* Al₄SnSb₂Se [No. 121]: PBEsol volume 28 Å³ per atom
* Ti₄N₂O₅ [No. 108]: HSE06 density 4.697 g/cm³, mean distance to the nearest neighbour 1.982 Å, lattice constant a 9.497 Å, lattice constant c 9.390 Å, mean distance from the Ti site to its first shell of neighbours 2.046 Å
* Hf₃ZrS₂Se₆ [No. 156]: r2SCAN+D3(BJ) hole mass (harmonic mean over directions) 0.297 m_e
* Sc4AlC2Pb [P-6m2]: LAK (remark: doubtful: it includes the strain energy of another functional's geometry) formation energy -0.6 eV per atom
* InAsS [No. 12]: r2SCAN+D3(BJ) electron effective mass 0.21 electron masses
* Au₂CoSn [No. 123]: WC calculated band gap 0.0 eV
* YCr₂AlO₆ [No. 146]: r2SCAN+rVV10 largest spin moment on one atom 2.572 μB
* VFe₂ [No. 227]: MACE-MPA-0 (machine-learned potential) longitudinal speed of sound in a polycrystal 5.709 km/s, transverse speed of sound in a polycrystal 3.137 km/s, elastic Debye temperature 454.0 K
* B2NAs, sheet: GFN1-xTB (tight binding) (remark: without LO-TO splitting) highest zone-center phonon 1083 cm⁻¹
* MnAg₂ [No. 12], +0.5% (010) biaxial strain: PBEsol density of states within about 0.2 eV of the Fermi level 0.567 states/eV per atom, largest spin moment on one atom 3.779 μB, energy relative to the unstrained cell 0.204 meV/atom, mean in-plane stress, positive in tension 0.386 GPa
* CaGeTe2 [P4/mmm]: PBEsol volume 29 Å³ per atom
* SrLu₂HfO₆ [No. 148], fixed SrLa₂HfO₆ cell: LAK hole mass (harmonic mean over directions) 1.540 m_e